Computed values

formula & case & functional & result \\
\hline
protonolysis reaction RhCl3 + (CH3)2NNH2 → Rh(CH3N(CH3)NH)Cl2 + HCl in the gas phase & - & ωB97X-D3(BJ) & Rh-N distance (new bond, first product) 1.95 Å; BO_Mayer(Rh–N) of the new bond in product 1 1.46; Hirshfeld charge q(Rh) in the first product 0.35 e; new H–Cl bond length in the second product 1.28 Å; Mayer bond order of the second product's new hydrogen–chlorine bond 0.99 \\
the gas-phase protolysis Rh(Me-amd)(CO)2 + N2H4 → Rh(NH2NH)(CO)2 + HMe-amd & HMe-amd: N,N'-dimethylacetamidine, Me-amd: N,N'-dimethylacetamidinate & ωB97X-D3(BJ) & Rh-N distance (new bond, first product) 2.01 Å; BO_Mayer(Rh–N) of the new bond in product 1 1.17; Hirshfeld charge q(Rh) in the first product 0.15 e; new H–N bond length in the second product 1.00 Å; Mayer bond order of the second product's new hydrogen–nitrogen bond 0.97 \\
the gas-phase ligand exchange Rh(Me-amd)(CO)2 + SiH3N(CH3)2 → Rh(N(CH3)2)(CO)2 + SiH3N(C(CH3)(NCH3))(CH3) & Me-amd: N,N'-dimethylacetamidinate & ωB97X-D3(BJ) & internuclear separation of the reacting Rh–N bond in the first reactant 2.07 Å; Mayer bond order of the reacting Rh-N bond in the first reactant 0.93; Hirshfeld stockholder charge of the first reactant's rhodium atom 0.22 e; bond distance d(Si–N) (reactant 2, reacting bond) 1.72 Å; BO_Mayer(Si–N) of the reacting bond in reactant 2 1.11; Hirshfeld charge on Si in the second reactant 0.34 e \\